Formula  Space group  System  Theory  Remark  Result  experiment
TaVCo3Cu  R3m, rhombohedral  -  DFT-HSE06  doubtful: the cells may be in different spin or electronic states, so their differences needn't come from the stated change  average DOS within approximately ±0.2 eV of the Fermi level 0.300 states/eV per atom  -
FeNi9Cu2  P4/mmm  -  PET-OMat-S (machine-learned potential)  -  cell volume per atom 11.0 A^3/atom  -
B27 titanium monosilicide  -  +4.5% shear strain between [001] and [010]  DFT-HSE06  -  average DOS within approximately ±0.2 eV of the Fermi level 0.197 states/eV per atom; energy relative to the unstrained structure 9.597 meV/atom; shear stress σs 4.654 GPa  -
ZrCuGe2  P4/nmm, tetragonal  -  DFT (LDA)  -  theoretical band gap 0.00 eV  -
cubic Mn3Ga  Fm-3m, cubic  -  DFT (LDA)  -  net spin moment 0.03 μB per atom  Mn3Ga (cubic D0_3, Fm-3m): saturation moment per atom 0.133 μB (film, 300 K, on V-buffered MgO, possible atomic disorder)
Ag2MnI6  Fm-3m, cubic  -  vdW-DF2  -  net spin moment 0.36 μB per atom  -
Pb3SnTi2O9  P4/mmm, tetragonal  at 1.5 GPa  CHGNet 0.3.0 (machine-learned potential)  -  cell volume per atom 13.0 A^3/atom  -
ZrV2Te4  C2/m, monoclinic  on the lattice of TiV2Te4  DFT-r2SCAN  -  net spin moment 0.54 μB per atom  -
Ta3ZnN  Cmcm, orthorhombic  at 2 GPa  DFT-r2SCAN  -  theoretical band gap 0.00 eV  -
In4Al2N3Sb3  P3m1, trigonal  at 1.5 GPa  r²SCAN+rVV10  -  cell volume per atom 20.0 A^3/atom  -
Fe2CrMn  Fm-3m, cubic  -  DFT-r2SCAN  doubtful  net spin moment 1.36 μB per atom  -
NbNi2Si  Fm-3m, cubic  -  DFT-PBEsol  -  formation energy -0.41 eV/atom  -
Cd2OSe  I-42d, tetragonal  at 2 GPa  SevenNet-l3i5+D3(BJ) (machine-learned potential)  -  cell volume per atom 21.1 A^3/atom  -
RbTlSc2S4  P-6m2, hexagonal  -  DFT-r2SCAN  -  C33 106.0 GPa; C44 28.74 GPa; ν (Hill average) 0.254; longitudinal sound speed in the polycrystalline material 4.662 km s⁻¹; speed of sound (shear waves, polycrystal) 2.676 km s⁻¹; θD^el 307.7 K  -
WCu2Zn  P4/mmm, tetragonal  -  DFT-HSE06  -  cell volume per atom 13.3 A^3/atom  -
delafossite LaCuO2  R-3m  +1.6% biaxial strain in the (10-10) plane, other dimensions held  DFT-HSE06  -  mean nearest-neighbour distance 1.985 Å; shortest center-to-vertex distance in the La coordination polyhedron 2.457 Å; maximum first-shell La–neighbour separation r_max 2.475 Å  -
Ba2CoB2O6  R-3m, rhombohedral  +2.4% biaxial strain in the (0001) plane  DFT-r2SCAN  -  near-EF spin polarization -100 %; maximum local spin moment 2.685 μ_B; average in-plane normal stress (+ tensile, − compressive) 6.864 GPa  -
Ge2Hg2STe3  P4/mmm  -  DFT-PBEsol  -  average DOS within approximately ±0.2 eV of the Fermi level 0.315 states/eV per atom  -
Mg2HgZnS4  P3m1, trigonal  -  MACE-MPA-0 (machine-learned potential)  -  C44 17.71 GPa; ν (Hill average) 0.340; longitudinal sound speed in the polycrystalline material 4.590 km s⁻¹; speed of sound (shear waves, polycrystal) 2.261 km s⁻¹; θD^el 264.3 K  -
UFeGa5  P4/mmm, tetragonal  +2% uniaxial strain along [110]  DFT-PBEsol  doubtful  net spin moment 0.16 μB per atom  -
HfAlPd6  P4/mmm, tetragonal  -  DFT-PBEsol  -  formation energy -0.78 eV/atom  -
Au4Ge  P4/nbm, tetragonal  -  DFT-HSE06  -  average DOS within approximately ±0.2 eV of the Fermi level 0.145 states/eV per atom  -
Mg2GaAl3O8  R3m, rhombohedral  -2.4% biaxial strain in the (10-10) plane  DFT-HSE06  -  c-axis lattice parameter 13.81 Å; ρ 4.196 g/cc; mean nearest-neighbour distance 1.867 Å; shortest center-to-vertex distance in the Mg coordination polyhedron 1.895 Å; maximum first-shell Mg–neighbour separation r_max 2.024 Å; out-of-plane strain ε⊥ for the (10-10) orientation 1.718 %  -
MgSnS3  R-3  -  BEEF-vdW  -  hole effective mass (harmonic mean over directions) 0.845 m₀  -
Ru4IrNiAl6  P4mm, tetragonal  -  SevenNet-l3i5 (machine-learned potential)  -  bulk elastic modulus 199 GPa  -
YGeTaO6  P-31c, trigonal  -  DD-PBE0  -  theoretical band gap 5.81 eV  -
B5P2As2Sb  R3m, rhombohedral  -  rSCAN  doubtful: it includes the strain energy of another functional's geometry  formation energy -0.08 eV/atom  -
NaLiBeGeSe4  I-4, tetragonal  +0.5% uniaxial strain along [001]  DFT-PBEsol  -  average electron effective mass 0.65 m₀  -
C2H2N6O4  P21/c, monoclinic  at 4.5 GPa  rVV10  without LO-TO splitting  highest phonon wavenumber at q = 0 (without LO–TO splitting) 3128 cm^-1  -
Hf2TaV3C4  P-3m1, trigonal  -  DFT-r2SCAN  -  ρ 9.722 g/cc; mean nearest-neighbour distance 2.121 Å; lattice parameter a 3.124 Å; c-axis lattice parameter 14.93 Å; average distance from the Hf site to its 3 nearest neighbors 2.171 Å  -
Nb4Ru5Cu  C2/m, monoclinic  -  DFT-r2SCAN  -  average distance from the Cu site to its 12 nearest neighbors 2.802 Å  -
CuGe  Immm, orthorhombic  on the lattice of CuSi  DFT-HSE06  -  theoretical band gap 0.00 eV  -